Computed values

Crystal & Space group & Case & Theory & Remark & Result \\
\hline
Sr3YZn4 & P4/mmm & (110) facet, 10.6 Å slab & vdW-DF-C09 & doubtful: it includes the strain energy of another functional's geometry & γ_surf 1.08 J/m2 \\
TiCu8 & I4/mmm & (100) facet, 7.7 Å slab & PBEsol+DMFT & - & maximum long-time d-shell magnetic moment in the paramagnetic phase 0.369 Bohr magnetons; largest instantaneous d-shell moment m_inst 1.698 Bohr magnetons; quasiparticle mass enhancement factor m*/mb 1.128 \\
Cu5Al4 & I4/mmm & (110) surface, 5.6 Å film & HSE06 hybrid DFT & - & calculated band gap 0.00 eV \\
ordered In0.5Al0.5Sb & P-4m2 & - & r²SCAN+SOC & doubtful: it includes the strain energy of another functional's geometry & E_form -0.25 eV/atom \\
HfNbWC3 & P3m1 & (11-20) facet, 9.5 Å slab & PET-MAD-S 1.6 (machine-learned potential) & - & γ_surf 3.24 J/m2 \\
SrAg7Zn5 & C2 & - & r2SCAN meta-GGA & - & unit cell dimension a 10.67 Å; unit-cell parameter b 9.386 Å; c 5.198 Å \\
SrB2PbO6 & R-3 & neutral Sr vacancy, 40-atom cell & LMBJ & - & total spin moment ms of the cell 2 Bohr magnetons; highest spin magnetic moment among all atomic sites 0.254 Bohr magnetons \\
Sc2Co3Al & - & (10-10) film, about 9 Å thick (on the ordered crystal's own axes) & GGA-PBEsol & - & magnetic moment 0.08 μB per atom \\
beta-dicobalt diphosphate & - & (110) facet, 15.0 Å slab & GGA-PBEsol & doubtful: the cell isn't fully relaxed & γ_surf 0.35 J/m2 \\
Co5NiGa6 & Cmmm & (010) facet, 6.0 Å slab & HISS & doubtful: it includes the strain energy of another functional's geometry & γ_surf 0.86 J/m2 \\
Hf3TaS2Se6 & P2/m & - & HLE17 & - & electronic density of states near the Fermi level (within about 0.4 eV) 0.344 states/eV per atom \\
ZrZnInAl & Pmmm & substitutional Co on the Zn site (Co_{Zn}), 1/8 substitution & GGA-PBEsol & - & electronic density of states near the Fermi level (within about 0.4 eV) 0.350 states/eV per atom; spin polarisation of the electronic states near the Fermi level -13.57 %; total spin moment ms of the cell 1.118 Bohr magnetons; highest spin magnetic moment among all atomic sites 1.080 Bohr magnetons \\